Simulation summary

Calculations on an In atom (bonded to 6 O; 3.51 Å from the defect) at an O vacancy with one H 3.4 Å away (charge -1; as H on metal; the missing O was bonded to 2 Ga and 2 Zn; the metals nearest to the vacant site are Zn at 1.3 Å, Zn at 1.6 Å, Ga at 2.3 Å, In at 2.8 Å and Ga at 3.2 Å) in amorphous InGaZnO4 generated with a cooling rate of 3 K/ps with r2SCAN meta-GGA (remark: such values missed their lab check, which had only other elements; a learned potential made the glass; it may ionize in a larger cell; metals trap two of the electrons, and in HSE06 such forms are almost never as stable as charge +1) yield a QCC C_Q for In-115 of -226 MHz and an EFG asymmetry parameter η of 0.72. With LAK on r2SCAN geometries, we obtain for an In atom (bonded to 5 O; 3.76 Å from the defect) at interstitial H (charge -1; as H on metal; nearest metals Ga at 1.7 Å, Ga at 1.8 Å, Ga at 2.7 Å, Ga at 2.9 Å and Zn at 3.2 Å) in amorphous mixed oxide of indium, gallium and zinc in the atomic proportions 1:4:1 (remark: such values missed their lab check, which had only other elements; a learned potential made the glass; usually not the lowest form at this charge) a QCC C_Q for In-115 of -287 MHz. With r2SCAN with semicore states, we obtain for an In atom (bonded to 5 O at 2.09 to 2.32 Å) in amorphous ternary oxide containing indium and zinc in a mole ratio of 2 to 1 (defect-free, quenched sample 3) (remark: such values missed their lab check, which had only other elements; a learned potential made the glass) a QCC C_Q for In-115 of 478 MHz. With LAK on r2SCAN geometries, we obtain for an In atom (bonded to 5 O; 3.05 Å from the defect) at an O vacancy (charge 0; the missing O was bonded to 3 In and 1 Zn; nearest metals Zn at 1.6 Å, In at 2.0 Å, In at 2.0 Å, In at 2.9 Å and In at 3.1 Å) in amorphous ternary oxide containing indium and zinc in a mole ratio of 1 to 1 (remark: such values missed their lab check, which had only other elements; a learned potential made the glass) a QCC C_Q for In-115 of -88 MHz. Calculations on an In atom (with a share of the trapped electrons; neighbours O at 2.09, 2.22, 2.24 and 2.27 Å; nearest metal Ga at 2.66 Å; 2.82 Å from the defect) at an O vacancy holding one H (charge -1; as H on metal; the missing O was bonded to 1 In and 2 Ga; nearest metals Ga at 2.0 Å, Ga at 2.2 Å, In at 2.3 Å, In at 2.8 Å and In at 3.5 Å) in amorphous ternary oxide containing indium and gallium in a mole ratio of 1 to 1 with r2SCAN meta-GGA (remark: such values missed their lab check, which had only other elements; a learned potential made the glass; metals trap two of the electrons, and in HSE06 such forms are almost never as stable as charge +1; includes a lasting rearrangement of the glass) yield a QCC C_Q for In-115 of -211 MHz and an EFG asymmetry parameter η of 0.26. With r2SCAN meta-GGA, we obtain for an In atom (neighbours O at 2.11, 2.16, 2.32, 2.33 and 2.38 Å; H at 1.85 Å; nearest metal In at 3.28 Å; 1.85 Å from the defect) at interstitial H (charge -1; as H on metal; nearest metals In at 1.8 Å, In at 2.0 Å, In at 2.1 Å, Ga at 3.2 Å and In at 3.5 Å) in amorphous In-Ga oxide (In:Ga = 2:1) (remark: such values missed their lab check, which had only other elements; a learned potential made the glass; usually not the lowest form at this charge) a QCC C_Q for In-115 of -247 MHz and an EFG asymmetry parameter η of 0.73. Calculations on an In atom (bonded to 5 O; to 6 O without the defect; 2.37 Å from the defect) at an O vacancy (charge +2; the missing O was bonded to 3 In and 1 Ga; nearest metals Ga at 2.3 Å, In at 2.3 Å, In at 2.4 Å, In at 2.7 Å and Ga at 2.9 Å) in amorphous ternary oxide containing indium and gallium in a mole ratio of 1 to 2 with LAK on r2SCAN geometries (remark: such values missed their lab check, which had only other elements; a learned potential made the glass) yield a QCC C_Q for In-115 of 234 MHz. With LAK on r2SCAN geometries, we obtain for an In atom (bonded to 5 O at 2.02 to 2.19 Å) in amorphous mixed oxide of indium, gallium and zinc in the atomic proportions 10:1:1 (defect-free, quenched sample 6) (remark: such values missed their lab check, which had only other elements; a learned potential made the glass) a QCC C_Q for In-115 of -88 MHz. With HSE06 on r2SCAN geometries, we obtain for an In atom (bonded to 6 O; 3.98 Å from the defect) at interstitial H (charge -1; as H on metal; nearest metals Ga at 1.6 Å, Ga at 2.9 Å, In at 2.9 Å, In at 3.0 Å and Ga at 3.2 Å) in amorphous ternary oxide containing indium and gallium in a mole ratio of 3 to 1 (remark: such values missed their lab check, which had only other elements; a learned potential made the glass; usually not the lowest form at this charge) a QCC C_Q for In-115 of -184 MHz. With r2SCAN with semicore states, we obtain for an In atom (bonded to 5 O at 2.06 to 2.30 Å) (the higher in coupling of 2 such) in amorphous In-Zn oxide (In:Zn = 5:1) (defect-free, quenched sample 5) (remark: such values missed their lab check, which had only other elements; a learned potential made the glass) a QCC C_Q for In-115 of 233 MHz. With HSE06 on r2SCAN geometries, we obtain for an In atom (bonded to 6 O; 3.35 Å from the defect) at interstitial H (charge +1; as a hydroxyl; nearest metals Zn at 2.4 Å, Ga at 2.5 Å, Zn at 2.5 Å, In at 2.9 Å and In at 3.1 Å) in amorphous mixed oxide of indium, gallium and zinc in the atomic proportions 3:2:1 (remark: such values missed their lab check, which had only other elements; a learned potential made the glass) a QCC C_Q for In-115 of 124 MHz. Calculations on an In atom (with a share of the trapped electrons; neighbours O at 2.10, 2.13, 2.25 and 2.35 Å; nearest metal Ga at 2.65 Å; 1.73 Å from the defect) at an O vacancy with one H 2.6 Å away (charge -1; as H on metal; the missing O was bonded to 1 In, 1 Ga and 2 Zn; the metals nearest to the vacant site are Ga at 1.6 Å, In at 1.7 Å, Zn at 2.2 Å, Zn at 2.3 Å and Zn at 3.6 Å) in amorphous In-Ga-Zn oxide (In:Ga:Zn = 2:1:1) with HSE06 on r2SCAN geometries (remark: such values missed their lab check, which had only other elements; a learned potential made the glass; metals trap two of the electrons, and in HSE06 such forms are almost never as stable as charge +1; the sign means little, as η is near 1) yield a QCC C_Q for In-115 of -262 MHz and an EFG asymmetry parameter η of 0.93. Calculations on an In atom (bonded to 6 O; 2.77 Å from the defect) at interstitial H (charge +1; as a hydroxyl; nearest metals Zn at 2.4 Å, In at 2.7 Å, In at 2.7 Å, In at 2.8 Å and Zn at 2.9 Å) in amorphous mixed oxide of indium, gallium and zinc in the atomic proportions 2:1:2 with HSE06 on r2SCAN geometries (remark: such values missed their lab check, which had only other elements; a learned potential made the glass) yield a QCC C_Q for In-115 of -339 MHz. With r2SCAN meta-GGA, we obtain for an In atom (bonded to 5 O; 3.06 Å from the defect) at interstitial H (charge -1; as H on metal; nearest metals Zn at 1.6 Å, Ga at 1.8 Å, In at 3.1 Å, In at 3.3 Å and In at 3.3 Å) in amorphous mixed oxide of indium, gallium and zinc in the atomic proportions 3:1:1 (remark: such values missed their lab check, which had only other elements; a learned potential made the glass; usually not the lowest form at this charge) a QCC C_Q for In-115 of 232 MHz and an EFG asymmetry parameter η of 0.69. With LAK on r2SCAN geometries, we obtain for an In atom (bonded to 6 O at 2.10 to 2.38 Å) in glassy In2O3 (defect-free, quenched sample 6) (remark: such values missed their lab check, which had only other elements; a learned potential made the glass) a QCC C_Q for In-115 of -221 MHz. With r2SCAN meta-GGA, we obtain for an In atom (bonded to 6 O; 3.15 Å from the defect) (the lower in coupling of 2 such) at interstitial H (charge -1; as a hydroxyl; nearest metals Zn at 2.5 Å, In at 2.7 Å, Zn at 2.7 Å, Zn at 2.8 Å and In at 3.1 Å) in amorphous mixed oxide of indium, gallium and zinc in the atomic proportions 2:1:3 (remark: such values missed their lab check, which had only other elements; a learned potential made the glass; metals trap two of the electrons, and in HSE06 such forms are almost never as stable as charge +1; includes a lasting rearrangement of the glass) a QCC C_Q for In-115 of 126 MHz and an EFG asymmetry parameter η of 0.66.